Calculated properties

Task: estimate the RPBE//r²SCAN+rVV10 result for the etch step F2(g) → F (near the surface, with no covalent bond to it) + F (on the site's own Si), with none of the surface's bonds parted, where F isn't free, but shares its unpaired electron with O, 2.1 Å away (the first reaction of F2 near the Si-O back bond of (*O)3SiF) on SiO₂(101) (α-cristobalite) with a surface hydroxyl density of 4.9 nm⁻² in the form of single silanols (1.63 nm² supercell) (remark: not checked against measurements).
Answer: adsorption energy E_ads prior to reaction, with negative values for exothermic adsorption 0.07 eV

Task: estimate the RPBE//r²SCAN+rVV10 result for the reaction H(g) + Cl* → HCl(g) (abstraction by a radical) at a surface Si atom that is rebonded to a step on Cl-covered Si(001)-2×1 with rebonded SB steps (4.73 nm² cell) (remark: not checked against measurements).
Answer: E_ads of the unreacted molecule (negative = bound) 0.05 eV, reaction energy with both reactants and products at infinite separation -0.67 eV, reaction energy ΔE, separated reactants → adsorbed products (before desorption) -0.61 eV and E_des (product) -0.06 eV